Calculated properties

1. LiBa3N in P63/mmc: WC (remark: doubtful: it includes the strain energy of another functional's geometry) E_f -0.3 eV per atom
2. silver indium gold antimonide Ag₃In₃AuSb in Pmm2, no. 25: r2SCAN meta-GGA average DOS within approximately ±0.2 eV of the Fermi level 0.324 states/eV per atom
3. ordered GaP₀.₅As₀.₅ in P3m1, no. 156, +1.6% [0001] uniaxial strain, lateral dimensions fixed: DFT-LDA electron effective mass m* 0.17 m₀
4. scandium indium oxide ScIn₃O₆ in R3, no. 146, +1.6% (0001) biaxial strain: DFT (PBE) electron effective mass m* 0.26 m₀
5. BaTiO₃ (barium titanate) in Pm-3m, no. 221, lattice fixed to that of PbTiO₃: DFT (PBEsol) bulk modulus B 213 GPa; vs experiment: unstrained BaTiO3 (cubic perovskite, Pm-3m): bulk modulus 200 GPa
6. cadmium zinc sulfide CdZn₂S₃ in P3m1, no. 156: MACE-MPA-0 (machine-learned potential) volume 22 Å³/atom
7. yttrium gallium aluminum nitride YGaAl₂N₄ in P-42m, no. 111: PET-OMAD-S (machine-learned potential) volume 12 Å³/atom
8. rock-salt TiN in Fm-3m: PW91 bulk modulus B 278 GPa; vs experiment: bulk modulus 318 GPa (rock-salt)